Calculated properties

| Compound | System | Functional | Remark | Log10 of the net rate per site in s⁻¹, ignoring competing reactions (150 °C) | Log10 of the net rate per site in s⁻¹, ignoring competing reactions (250 °C) | Log10 of the net rate per site in s⁻¹, ignoring competing reactions (350 °C) |
|---|---|---|---|---|---|---|
| non-crystalline SiO2 with 4.1 surface OH groups per square nanometer | reaction O-H* + Ru(C6H6)(chd) → O-Ru(C6H6)(chd·H)* (Ru(C6H6)(chd) = (benzene)(1,3-cyclohexadiene)ruthenium) at a full inhibitor layer of bis(dimethylamino)dimethylsilane (bound by SiMe2(NMe2)2 + H* → SiC4H12N* + C2H7N; 2.1 per nm²), 1.45 nm² periodic slab, gas held at 10 Pa | transition-state theory on r2SCAN+rVV10 | not checked against measurements; one patch of a glass that a learned potential made; the product can fall back, so it assumes a further step that takes 1 s; the slab has a lower form; with estimated vibrations | -23.9 | -22.3 | -21.1 |